| Formula | Method | net change in energy since the start [eV] |
|---|---|---|
| Si: silicon with 1 C, 2 O and 1 H added, and 1 Si removed, structure 3ab618 | PBEsol | 0.26 |